First-principles data

At the r2SCAN level, an O atom (bonded to 1 In and 2 Ga; 2.99 Å from the defect) at an O vacancy (charge +2; the missing O was bonded to 2 Ga; nearest metals Ga at 2.7 Å, Ga at 2.7 Å, Ga at 2.9 Å, Ga at 2.9 Å and Ga at 3.4 Å) in non-crystalline In-Ga oxide of metal composition In:Ga = 1:5 (remark: such values missed their lab check; a learned potential made the glass; includes a lasting rearrangement of the glass) shows a ¹⁷O quadrupolar coupling constant C_Q of 4.00 MHz and an asymmetry parameter of the nuclear quadrupole interaction of 0.51.
At the r2SCAN level, an In atom (bonded to 5 O; 3.99 Å from the defect) at an O vacancy (charge 0; the missing O was bonded to 2 In, 1 Ga and 1 Zn; nearest metals Ga at 1.4 Å, In at 2.0 Å, In at 2.2 Å, Zn at 2.6 Å and Ga at 3.2 Å) in amorphous In-Ga-Zn oxide (In:Ga:Zn = 3:1:1) (remark: such values missed their lab check, which had only other elements; a learned potential made the glass; it may ionize in a larger cell) shows a ¹¹⁵In NQCC (C_Q) of 217 MHz and an asymmetry parameter of the nuclear quadrupole interaction of 0.84.